Computed values

According to r²SCAN+rVV10, CaIn$_2$I$_8$ (space group C2/m, No. 12) has a field gradient Vzz (Ca) of 0.51 ×10²¹ V/m², a field gradient's asymmetry (Ca) of 0.37, a quadrupole coupling size (Ca) of 0.500 MHz, a highest NQR line (Ca) of 0.106 MHz, a field gradient Vzz (In) of -5.05 ×10²¹ V/m² and a field gradient's asymmetry (In) of 0.73.